Calculations on Ta7BaO9 (space group #123) with MACE-MPA-0 (machine-learned potential) yield a bulk modulus B of 198 GPa.
With HSEsol, we obtain for SbCr2AlO6 (space group R3) a bulk modulus B of 213 GPa.
Calculations on Li2SiSO6 (space group #146) with PBE0+SOC yield a bulk modulus B of 120 GPa.
Calculations on GdI3O9 (space group P21/c) with r²SCAN yield a bulk modulus B of 28 GPa.
With PET-OMat-S (machine-learned potential), we obtain for AuCs4H3 (space group #69) (Fmm2 site ordering) a bulk modulus B of 8 GPa.
With PET-OMat-S+D3(BJ) (machine-learned potential), we obtain for Sn2ZrS2Se4 (space group #8) a bulk modulus B of 33 GPa.
With PBEsol, we obtain for GaRuV (space group #194) (lattice fixed to that of VNiGa) a bulk modulus B of 312 GPa.
With PET-OMAD-S (machine-learned potential), we obtain for InZnLi (space group #12) a bulk modulus B of 47 GPa.
Calculations on W2VS5Te (space group P3m1) (on the lattice of W2ZrS5Te) with r2SCAN+D3(BJ) yield a bulk modulus B of 37 GPa.
With PET-OMat-S (machine-learned potential), we obtain for VHf3N (space group #221) a bulk modulus B of 156 GPa.
With PET-MAD-S 1.6 (machine-learned potential), we obtain for AgFr2Cl6 (space group #225) a bulk modulus B of 26 GPa.
With SevenNet-0 (machine-learned potential), we obtain for Al3Cu2Ni (space group #123) (remark: doubtful: it relaxed to a cell whose proportions differ from the given one's by over 8%) a bulk modulus B of 125 GPa.
With PBEsol, we obtain for Al4InP2As3 (space group #119) a bulk modulus B of 74 GPa.
With MACE-MPA-0 (machine-learned potential), we obtain for PdPt2Co (space group #123) a bulk modulus B of 226 GPa.
With PET-OMAD-S (machine-learned potential), we obtain for Sn6Se5Te (space group #164) a bulk modulus B of 51 GPa.
With SevenNet-l3i5+D3(BJ) (machine-learned potential), we obtain for PdCs2O2 (space group #71) a bulk modulus B of 58 GPa.
With MACE-MPA-0 (machine-learned potential), we obtain for Ga2Zn3Ni3 (space group #47) a bulk modulus B of 128 GPa.
Calculations on Al3PtFe2 (space group #123) with PET-OMat-S (machine-learned potential) yield a bulk modulus B of 175 GPa.
With PBEsol, we obtain for WV (space group #65) a bulk modulus B of 262 GPa.
With MACE-MPA-0 (machine-learned potential), we obtain for GaCr6Ge (space group #200) a bulk modulus B of 208 GPa.
Calculations on Cu2VZrSi4 (space group #99) with PBEsol yield a bulk modulus B of 155 GPa.
Calculations on Al3Co4V (space group #123) with MACE-MPA-0 (machine-learned potential) yield a bulk modulus B of 179 GPa.
With r²SCAN, we obtain for Zr2TiGe6 (space group C222) a bulk modulus B of 121 GPa.
Calculations on NbRb3Se3Te (space group #9) with PET-OMAD-S+D3(BJ) (machine-learned potential) yield a bulk modulus B of 18 GPa.